Computed values

[AM05] RuAs [P6_3/mmc]: density of states within about 0.2 eV of the Fermi level = 0.713 states/eV per atom, mean Fermi velocity = 4.386 10⁵ m/s
[r2SCAN+D4] HAsTe3 [R-3], at 1 GPa: density of states within about 0.2 eV of the Fermi level = 0.431 states/eV per atom
[r²SCAN] fluorite-type NiSi2, -3% [001] uniaxial strain: density of states within about 0.2 eV of the Fermi level = 0.270 states/eV per atom, mean Fermi velocity = 6.547 10⁵ m/s
[r²SCAN] MnHgPI [P3m1] (remark: doubtful): density of states within about 0.2 eV of the Fermi level = 0.225 states/eV per atom, spin polarisation near the Fermi level = 100 %